Simulation summary

Rb3PbPu3Se8 (R-3m, no. 166) was studied in r²SCAN+rVV10, where its net magnetization equals 0.87 μB/atom.